A Bi substitutional paired with a N substitutional in diamond cubic silicon (charge 0, C3v symmetry, local vibrational mode: the only one, 2-fold degenerate) was studied in r²SCAN, where its share of the mode's kinetic energy (on the defect's N) equals 0.78, its share of the mode's kinetic energy (on a Si 1.84 Å from the defect's N, the highest in share of 3 such) equals 0.07, its share of the mode's kinetic energy (on a Si 1.84 Å from the defect's N, the 2nd highest in share of 3 such) equals 0.07 and its share of the mode's kinetic energy (on a Si 1.84 Å from the defect's N, the 3rd highest in share of 3 such) equals 0.06.